Simulation summary

- cubic TiCuAl₆ in No. 225: EAM (force field) VRH shear modulus G 33.23 GPa, Hill-averaged Young's modulus 87.74 GPa, elastic modulus C11 112.8 GPa, elastic modulus C12 65.63 GPa, elastic modulus C44 41.80 GPa, isotropic Poisson ratio (VRH) 0.320